Simulation summary

Within r2SCAN, a neutral O vacancy defect in monoclinic La2NdCuAl2O9 [#15] (O-rich) is found to have a formation energy E_f of 1.55 eV.
Within r2SCAN, a neutral O vacancy defect in rhombohedral cadmium orthotellurate [#148] (O-rich) is found to have a formation energy E_f of 2.86 eV.
Within r2SCAN, a neutral Te vacancy defect in orthorhombic Be9Zn3As4Te6 [#21] (Te-rich) is found to have a formation energy E_f of 4.39 eV.
Within r2SCAN, a neutral Mn vacancy in MnV2Se3 [P63/mcm] (Mn-rich) is found to have a formation energy E_f of 1.32 eV.
Within r2SCAN, a neutral Sr vacancy defect in tetragonal SrIr2BeB [#107] (Sr-rich) is found to have a formation energy E_f of 3.49 eV.
A neutral In vacancy defect in tetragonal Zr4RhIn [#123] (In-rich) was studied in r2SCAN, where its formation energy E_f equals 4.07 eV.
A neutral Al vacancy in Zr4AlC3 [P63/mmc] (Al-rich) was studied in r2SCAN, where its formation energy E_f equals 2.44 eV.
A neutral N vacancy defect in trigonal NaB3N [#164] (N-rich) was studied in r2SCAN, where its formation energy E_f equals 5.43 eV.
A neutral O vacancy defect in monoclinic FeGa7(BAs4O16)(AsO4)5 [#5] (O-rich) was studied in r²SCAN+U, where its formation energy E_f equals 2.48 eV.
A neutral O vacancy in Bi3Ir3O11 [Pn-3] (O-rich) was studied in r2SCAN, where its formation energy E_f equals 2.49 eV.
Within r2SCAN, a neutral O vacancy defect in orthorhombic Sr10Ni5O19 [#71] (O-rich) is found to have a formation energy E_f of 0.47 eV.
A neutral O vacancy defect in rhombohedral Si5As6O25 [#146] (O-rich) was studied in r2SCAN, where its formation energy E_f equals 1.79 eV.
A neutral O vacancy defect in trigonal RbKTa2Te2O12 [#149] (O-rich) was studied in HSE06, where its formation energy E_f equals 2.35 eV.
Within r²SCAN+U, a neutral vanadium vacancy defect in orthorhombic Al2VO4 [#74] (V-rich) is found to have a formation energy E_f of 0.54 eV.
Within r2SCAN, a neutral Sn vacancy defect in trigonal MgSnI4 [#164] (Sn-rich) is found to have a formation energy E_f of 1.53 eV.
Within r²SCAN+rVV10, a neutral Bi vacancy defect in galenobismutite (PbBi2S4) (Bi-rich) is found to have a formation energy E_f of 2.97 eV.
Within r2SCAN, a neutral O vacancy defect in tetragonal BiAlO4 [#113] (O-rich) is found to have a formation energy E_f of 1.28 eV.
Within r2SCAN, a neutral Se vacancy defect in tetragonal KLa2AlSe5 [#140] (Se-rich) is found to have a formation energy E_f of 2.87 eV.
A neutral Ni vacancy defect in half-Heusler ScNiSb (Ni-rich) was studied in r2SCAN, where its formation energy E_f equals 1.03 eV.
Within r2SCAN, a neutral Cd vacancy defect in tetragonal Na2CdO2 [#139] (Cd-rich) is found to have a formation energy E_f of 3.42 eV.
A neutral Ag vacancy in Li4Ag5CuCd4In8Ga2S24 [P-4] (Ag-rich) was studied in r2SCAN, where its formation energy E_f equals 1.32 eV.
Within r2SCAN, a neutral Ni vacancy defect in triclinic Ni3Pt2 [#2] (Ni-rich) is found to have a formation energy E_f of 1.29 eV.
Within r2SCAN, a neutral N vacancy defect in hexagonal Zr36Cd15In3N19 [#187] (N-rich) is found to have a formation energy E_f of -0.08 eV.
A neutral Ag vacancy defect in tetragonal AgHg2InS4 [#121] (Ag-rich) was studied in r²SCAN+rVV10, where its formation energy E_f equals 0.98 eV.